Simulation summary

tetragonal Ga4InAgS4Se4 in P-42m, No. 111 by BLYP → formation energy from the elements -0.6 eV per atom
ZrCu2Ge in Fm-3m by WC → formation energy from the elements -0.1 eV per atom
TiPt2 in Immm by HSE06 → formation energy from the elements -1.0 eV per atom
Ga6AsSb5 in Pmm2 by rMS-RPBEl → formation energy from the elements -0.2 eV per atom
monoclinic ordered Al0.5Ga0.5 in Cm, No. 8 by r2SCAN+SOC → formation energy from the elements 0.1 eV per atom
trigonal AlIn5P4Sb2 in P3m1, No. 156 by SevenNet-l3i5 (machine-learned potential) → formation energy from the elements -0.2 eV per atom
CsLi2VO4 in I-42m by MS2 → formation energy from the elements -2.2 eV per atom
rhombohedral ordered ZrS1.75Te0.25 in R3m, No. 160 by PBEsol → formation energy from the elements -1.5 eV per atom
monoclinic Tl2YLaS4 in P2/m, No. 10 by PET-MAD-S 1.6 (machine-learned potential) → formation energy from the elements -1.8 eV per atom
GaAl2B2N5 in R3m by PBEsol → formation energy from the elements -0.9 eV per atom
tetragonal CoIrSrB2 in I-4m2, No. 119 by AM05 (remark: doubtful: it includes the strain energy of another functional's geometry) → formation energy from the elements -0.4 eV per atom
monoclinic Mg3Ca3N4 in C2, No. 5 by LDA (remark: doubtful: it includes the strain energy of another functional's geometry) → formation energy from the elements -1.0 eV per atom
CsRbLu2O4 in P-6m2 by PBEsol → formation energy from the elements -2.7 eV per atom
BaCuSiGe2 in I4mm by PBEsol → formation energy from the elements -0.4 eV per atom
tetragonal SnAg2Mg in P4/mmm, No. 123 by rSCAN → formation energy from the elements -0.1 eV per atom
tetragonal Al2ZnCu4Hf in P4/mmm, No. 123 by LDA → formation energy from the elements -0.2 eV per atom
Co3Ag2Sn in C2/m by rev-vdW-DF2 (remark: doubtful: it includes the strain energy of another functional's geometry) → formation energy from the elements 0.3 eV per atom
orthorhombic MgSeO4 in Cmcm, No. 63 by PBEsol → formation energy from the elements -1.5 eV per atom; vs expt.: MgSeO4 (phase not stated): formation enthalpy -968.51 kJ/mol, or -1.673 eV/atom (298 K)
tetragonal GaRhHf2 in P4/mmm, No. 123 by HSE06 (remark: doubtful: it includes the strain energy of another functional's geometry) → formation energy from the elements -0.6 eV per atom
orthorhombic Zr3C in Immm, No. 71 by HSE06 → formation energy from the elements -0.5 eV per atom
hexagonal Zn3Si in P63/mmc, No. 194 by MACE-MPA-0 (machine-learned potential) → formation energy from the elements 0.2 eV per atom
Ta4V4Al3Sn in P2/m by MACE-MPA-0 (machine-learned potential) → formation energy from the elements -0.1 eV per atom
tetragonal Al3Co4Ge in P4/mmm, No. 123 by MACE-MPA-0 (machine-learned potential) → formation energy from the elements -0.5 eV per atom
rhombohedral Al5In2As4Sb3 in R3m, No. 160 by PBEsol+D3(BJ) (remark: doubtful: it includes the strain energy of another functional's geometry) → formation energy from the elements -0.1 eV per atom
tetragonal CuNa4KO2Se in P4/mmm, No. 123 by r2SCAN+rVV10 → formation energy from the elements -1.3 eV per atom
cubic Ga4IrRu3 in Im-3m, No. 229 by PET-OMAD-S (machine-learned potential) → formation energy from the elements -0.4 eV per atom
monoclinic Ga2InScN4 in C2/m, No. 12 by PBEsol → formation energy from the elements -0.5 eV per atom
tetragonal BaZn2GeAl in I4mm, No. 107 by HSE06 → formation energy from the elements -0.4 eV per atom
orthorhombic AuBiOSe in Cmme, No. 67 by MACE-MPA-0 (machine-learned potential) → formation energy from the elements -0.7 eV per atom
TiCu2Sb in P4/mmm by LDA → formation energy from the elements -0.2 eV per atom
tetragonal PdSr2 in I4/mmm, No. 139 by HSE06 → formation energy from the elements -0.5 eV per atom
Si6GeSn5 in P3m1 by PBEsol → formation energy from the elements 0.1 eV per atom